Simulation summary

| Formula | System | Method | Net spin on all the Al atoms [electrons] | Net spin on all the Ga atoms [electrons] | Net spin on all the N atoms [electrons] | Net spin on all the Y atoms [electrons] |
|---|---|---|---|---|---|---|
| wurtzite AlN | Ga–Y complex (Ga_Al–Y_Al), defect charge +1, electron spin 1/2, point symmetry ~C1 | PBEsol on HSE06 geometries | 0.02 | 0.00 | 0.94 | 0.05 |